First-principles data

We ran r2SCAN meta-GGA on RbBa3Ca12Nb16O48 (Fm-3) and found that its shear modulus is 89 GPa and its Young's modulus is 229 GPa.

When InS (indium(II) sulfide) (P2/m) is calculated with r2SCAN meta-GGA, the bulk modulus is 26 GPa.